Calculated properties

compound & system & functional & remark & result \\
\hline
Al at the (11-21)[1-100] symmetric tilt grain boundary in hcp Ru & one solute atom per 0.84 nm² & DFT (PBEsol) & the same calculation in r2SCAN missed its lab check & solute binding energy at the most stable site relative to a substitutional site in bulk Ru, negative if bound -0.60 eV \\
amorphous SiO2 with 4.1 Si-CH3 per nm² & O atom (in C7H6O; bonded to C, and to Si of the surface) of reacted benzaldehyde (turned into C8H9O (with CH3 from the slab, on Si)), coverage 0.69 per nm² & r2SCAN ΔSCF on r2SCAN+rVV10 geometries & not checked against measurements; one small patch, and a learned potential made the glass; other products may be lower & core-level O 1s binding-energy shift (relative to O bonded to C in gaseous benzaldehyde) -0.58 eV; initial-state part of the O 1s shift (relative to O bonded to C in gaseous benzaldehyde) -0.08 eV; final-state (screening) part of the O 1s shift (relative to O bonded to C in gaseous benzaldehyde) -0.50 eV \\
adsorbed HfI$_{4}$ on bare W(110) & molecular adsorption, coverage 0.88 nm⁻² & rev-vdW-DF2 & the same calculation in r2SCAN+rVV10 missed its lab check; partly dissociated, with a bond stretched by over 18% & ΔE$_{ads}$ (negative means binding) -5.01 eV \\
beryllium–gallium neutral-atom pair in isolation & lowest electronic state found, head-on collision, vs. center-of-mass energy & scalar-relativistic LDA & not checked against measurements & minimum interatomic separation R$_{min}$ in a collision at 1000 eV 0.3021 angstrom; minimum interatomic separation R$_{min}$ in a collision at 3000 eV 0.1834 angstrom \\
a-GaZnO (Ga:Zn = 1:5) & Zn atom (neighbours O at 1.96, 1.97, 1.99 and 2.03 Å; nearest metal Zn at 2.63 Å; 2.59 Å from the defect) at interstitial H (charge +1; as a hydroxyl; nearest metals Zn at 2.4 Å, Zn at 2.6 Å, Zn at 2.6 Å, Zn at 2.6 Å and Zn at 2.7 Å) & LAK on r2SCAN geometries & such values missed their lab check; a learned potential made the glass & ⁶⁷Zn quadrupole coupling C_Q (eQV_zz/h) 14.5 MHz; EFG asymmetry parameter η 0.14 \\
a free-standing (101) film of 6 cation layers cut from tetragonal (P42/nmc) HfO2 & indexed on a 3.6 × 3.6 × 5.2 Å cell, bare & r2SCAN+rVV10 & not checked against measurements & cation Bader charge averaged over cation layer 1 on both sides (layer 1 = outermost) 2.67 e; cation Bader charge averaged over cation layer 2 on both sides (layer 1 = outermost) 2.68 e; cation Bader charge averaged over cation layer 3 on both sides (layer 1 = outermost) 2.68 e \\
amorphous InGaZnO$_{4}$ with a low mass density of 5.24 g cm⁻³ & O atom (bonded to 1 Ga and 2 Zn at 1.82 to 2.07 Å), quenched, defect-free, sample ID 6 & DFT (r2SCAN) & such values missed their lab check; a learned potential made the glass & oxygen-17 quadrupolar coupling C_Q 4.56 MHz; EFG asymmetry parameter η 0.22 \\
a-InGaO (In:Ga = 3:1) & Ga atom (bonded to 5 O; 3.88 Å from the defect) at an O vacancy holding two H (charge 0; as two H on metals; the missing O was bonded to 1 In and 2 Ga; nearest metals Ga at 1.9 Å, Ga at 2.0 Å, In at 2.3 Å, In at 3.2 Å and Ga at 3.2 Å) & LAK on r2SCAN geometries & such values missed their lab check; a learned potential made the glass & ⁷¹Ga C_Q 7.4 MHz \\